First-principles data

crystal	system	method	remark	result
atomic I adsorbed on Ni-terminated δ-Ni2Si(100) (axes b < a < c) precovered with 2.9 CH2CHCH2 per nm²	surface cell area 1.05 nm²	optB88-vdW//rev-vdW-DF2	the same calculation in rev-vdW-DF2 missed its lab check on clean surfaces; the layer rearranges into a higher form than its reference, and a lower one may exist	adsorption energy ΔE_ads (exothermic negative) -2.59 eV; change in adsorption energy relative to the clean surface (positive = weaker binding) 0.47 eV
adsorbed MoO2F2 on Mo(110) with preadsorbed Zn at 14.3 atoms/nm²	surface cell area 1.12 nm²	RPBE//rev-vdW-DF2	the same calculation in rev-vdW-DF2 missed its lab check on clean surfaces	adsorption energy ΔE_ads (exothermic negative) 0.04 eV
AlCl3 on the Al/Co-terminated (110) surface of CoAl at an initial Cl coverage of 6.6 atoms nm⁻²	surface cell area 0.91 nm²	r2SCAN+rVV10//rev-vdW-DF2	the same calculation in rev-vdW-DF2 missed its lab check on clean surfaces; the energy of spin polarization is rev-vdW-DF2's; the layer rearranges into a higher form than its reference, and a lower one may exist; an adsorbed state may be short-lived; the slab's lower magnetic state isn't used	adsorption energy ΔE_ads (exothermic negative) -0.99 eV
Ni(iPr-amd)2 adsorbed on Al/Ni-terminated NiAl(110) precovered with 0.6 iPr-amd per nm²	1.64 nm² cell, iPr-amd: N,N'-diisopropylacetamidinate	r2SCAN+rVV10//rev-vdW-DF2	the same calculation in rev-vdW-DF2 missed its lab check on clean surfaces; the layer rearranges into a higher form than its reference, and a lower one may exist	adsorption energy ΔE_ads (exothermic negative) -1.99 eV; change in adsorption energy relative to the clean surface (positive = weaker binding) 0.24 eV
Hf(NMe2)4 adsorbed on β-Si3N4(0001) with 6.0 Cl and 6.0 NH per nm²	molecular adsorption, coverage 0.67 nm⁻²	r2SCAN+rVV10	not checked against measurements	adsorbate binding energy Eb (more negative = stronger binding) -0.58 eV
Si2Cl6 adsorbed on the Co/Si-terminated (100) surface of CoSi precovered with 2.6 Me-amd per nm²	1.56 nm² cell, Me-amd: N,N'-dimethylacetamidinate	optB88-vdW//rev-vdW-DF2	the same calculation in rev-vdW-DF2 missed its lab check on clean surfaces	adsorption energy ΔE_ads (exothermic negative) -1.50 eV
Ta(NtBu)(NEt2)3 adsorbed on fluorinated bixbyite In2O3(111), with 3.4 bridging F per nm²	molecular adsorption, coverage 0.56 nm⁻²	rev-vdW-DF2//r2SCAN+rVV10	not checked against measurements; a bond of the surface opens	adsorbate binding energy Eb (more negative = stronger binding) -1.16 eV
adsorbed NH3 on Ir(111) with preadsorbed CH2CHCH2 at 2.9 per nm²	surface cell area 1.03 nm²	optB88-vdW//rev-vdW-DF2	the same calculation in rev-vdW-DF2 missed its lab check on clean surfaces	adsorption energy ΔE_ads (exothermic negative) -0.70 eV; change in adsorption energy relative to the clean surface (positive = weaker binding) 0.57 eV
acetic acid adsorbed on TiN(111), with a full layer of F in the places of the next N	molecular adsorption, coverage 1.08 nm⁻²	rev-vdW-DF2	not checked against measurements; an idealized termination	adsorbate binding energy Eb (more negative = stronger binding) -0.26 eV
Hf(MeCp)2Me(OMe) adsorbed on bare W(110)	molecular adsorption, coverage 0.67 nm⁻²	r2SCAN+rVV10	this method missed its lab check; partly dissociated, with a bond stretched by over 18%	adsorbate binding energy Eb (more negative = stronger binding) -3.97 eV
Co(acac)3(ads) on Co(0001)	acac: acetylacetonate	rev-vdW-DF2	this method missed its lab check	adsorption energy ΔE_ads (exothermic negative) -2.61 eV; energy of formation from Co(s), CH4(g), H2O(g) and H2(g) 13.36 eV
Sn(NMe2)4 adsorbed on α-cristobalite SiO2(101) with 4.9 F per nm²	molecular adsorption, coverage 0.61 nm⁻²	rev-vdW-DF2//r2SCAN+rVV10	not checked against measurements	adsorbate binding energy Eb (more negative = stronger binding) -0.67 eV
adsorbed SiH3Cl on Si-terminated CoSi2(111) carrying 5.4 pre-adsorbed Co per nm²	surface cell area 1.12 nm²	rev-vdW-DF2	this method missed its lab check on clean surfaces; an adsorbed state may be short-lived; it may split as it lands	adsorption energy ΔE_ads (exothermic negative) -2.34 eV
AsH3/fluorinated rutile-SnO2(110) (F_t 4.7 nm⁻², F_br 4.7 nm⁻²)	molecular adsorption, coverage 0.78 nm⁻²	r2SCAN+rVV10	not checked against measurements; depends on the slab's thickness	adsorbate binding energy Eb (more negative = stronger binding) -0.38 eV
BCl3/GaN(10-10)-(OH,H) with one OH on every top Ga and one H on every top N	molecular adsorption, coverage 1.01 nm⁻²	RPBE-D3//r2SCAN+rVV10	not checked against measurements; at best metastable, as a reacted form is lower in r2SCAN+rVV10; a bond of the surface opens	adsorbate binding energy Eb (more negative = stronger binding) -1.35 eV
amorphous HfO2 with 6.7 F per nm², with adsorbed RuO4	molecular adsorption, coverage 0.84 nm⁻²	rev-vdW-DF2//r2SCAN+rVV10	not checked against measurements; the gap nearly closes, so it's sensitive to the cell and method; one small patch, and a learned potential made the glass; the surface is metastable, as it has a lower form	adsorbate binding energy Eb (more negative = stronger binding) -0.76 eV
NH2 precursor or reactant on an unpassivated monoclinic ZrO2(001) surface	molecular adsorption, coverage 0.93 nm⁻²	r2SCAN+rVV10	not checked against measurements; the surface is metastable, as it has a lower form	adsorbate binding energy Eb (more negative = stronger binding) -1.65 eV
CH3CH(CH3)OH on Ru(0001) precovered with C10H14 (p-cymene) at 0.6 per nm²	1.59 nm² cell, cymene: p-cymene	r2SCAN+rVV10//rev-vdW-DF2	the same calculation in rev-vdW-DF2 missed its lab check on clean surfaces	adsorption energy ΔE_ads (exothermic negative) -1.03 eV
atomic N adsorbed on fluorinated wurtzite ZnO(0001), with 5.6 bridging F per nm²	surface coverage 0.92 /nm²	RPBE-D3//r2SCAN+rVV10	not checked against measurements; the slab has an unscreened polarization field; a bond of the surface opens	adsorbate binding energy Eb (more negative = stronger binding) -1.70 eV; E_ads (vs. ½ N2) 3.35 eV
Si2H6 on NiSi(111) (Ni/Si termination) precovered by 1-dimethylamino-2-propoxide at 1.9 per nm²	1.54 nm² cell, dmap: 1-dimethylamino-2-propoxide	r2SCAN+rVV10//rev-vdW-DF2	the same calculation in rev-vdW-DF2 missed its lab check on clean surfaces; an adsorbed state may be short-lived; the layer has a lower arrangement that the search missed	adsorption energy ΔE_ads (exothermic negative) -0.56 eV
Al(C2H5)3 on the Al/Sc-terminated (111) surface of Al3Sc at an initial I coverage of 5.2 atoms nm⁻²	surface cell area 1.16 nm²	optB88-vdW//rev-vdW-DF2	the same calculation in rev-vdW-DF2 missed its lab check on clean surfaces	adsorption energy ΔE_ads (exothermic negative) -0.93 eV
acetylacetone (enol) adsorbed on bare zinc-blende ZnS(110)	molecular adsorption, coverage 0.82 nm⁻²	r2SCAN+rVV10	this method missed its lab check	adsorbate binding energy Eb (more negative = stronger binding) -1.10 eV
AlI adsorbed on Al-terminated D023-ZrAl3(110)	-	RPBE//rev-vdW-DF2	the same calculation in rev-vdW-DF2 missed its lab check	adsorption energy ΔE_ads (exothermic negative) -1.70 eV; formation energy relative to Al(s), HI(g) and H2(g) -1.29 eV
Si-terminated MnP-type RhSi(011) (axes b < a < c) precovered with 20.2 Rh per nm² with adsorbed atomic Cl	surface cell area 1.58 nm²	rev-vdW-DF2	this method missed its lab check on clean surfaces	adsorption energy ΔE_ads (exothermic negative) -3.86 eV; change in adsorption energy relative to the clean surface (positive = weaker binding) -0.23 eV
O3* on hfac-precovered Rh(211) (1.7 hfac/nm²)	1.78 nm² cell, hfac: hexafluoroacetylacetonate	optB88-vdW//rev-vdW-DF2	the same calculation in rev-vdW-DF2 missed its lab check on clean surfaces; it may split as it lands; the layer has a lower arrangement that the search missed; the search may have missed a lower arrangement of the layer	adsorption energy ΔE_ads (exothermic negative) -3.11 eV
SiHCl3 adsorbed on Ru/Si-terminated CsCl-type RuSi(110) precovered with 12.3 O per nm²	0.97 nm² cell	r2SCAN+rVV10//rev-vdW-DF2	the same calculation in rev-vdW-DF2 missed its lab check on clean surfaces; the surface itself rearranges; the layer rearranges into a lower form than its reference; the layer has a lower arrangement that the search missed; the search may have missed a lower arrangement of the layer; may include a further rebuilding of the surface	adsorption energy ΔE_ads (exothermic negative) -0.50 eV
RhCl(CO)2 adsorbed on Al/Rh-terminated RhAl(110) precovered with 3.0 CH3CH(CH2)CH3 per nm²	1.01 nm² cell	RPBE//rev-vdW-DF2	the same calculation in rev-vdW-DF2 missed its lab check on clean surfaces	adsorption energy ΔE_ads (exothermic negative) -0.83 eV
MoOCl4 on the N(CH3)2-modified Mo3Si(110) slab (silicon termination, initial N(CH3)2 surface density 3.0 per nm²)	surface cell area 1.35 nm²	optB88-vdW//rev-vdW-DF2	the same calculation in rev-vdW-DF2 missed its lab check on clean surfaces	adsorption energy ΔE_ads (exothermic negative) -3.28 eV; change in adsorption energy relative to the clean surface (positive = weaker binding) 0.21 eV
hexafluoroacetylacetone (enol) adsorbed on bare GaAs(110)	coverage 0.74 per nm², intact	ωB97M-V//r2SCAN+rVV10	the same calculation in r2SCAN+rVV10 missed its lab check	adsorbate binding energy Eb (more negative = stronger binding) -1.19 eV
AlH2(Me-amd) adsorbed on Al/Cu-terminated θ-CuAl2(101)	Me-amd: N,N'-dimethylacetamidinate	RPBE//rev-vdW-DF2	the same calculation in rev-vdW-DF2 missed its lab check	adsorption energy ΔE_ads (exothermic negative) -0.24 eV; energy of formation from Al(s), CH4(g), NH3(g) and H2(g) 4.74 eV
Si(OEt)4 adsorbed on bare Cu(100)	molecular adsorption, coverage 0.99 nm⁻²	vdW-DF2	the same calculation in r2SCAN+rVV10 missed its lab check	adsorbate binding energy Eb (more negative = stronger binding) -0.89 eV
CO on Si(111) whose top Si atoms each carry one F	molecular adsorption, coverage 0.87 nm⁻²	r2SCAN+rVV10 in VASP	not checked against measurements; an idealized termination	adsorbate binding energy Eb (more negative = stronger binding) -0.09 eV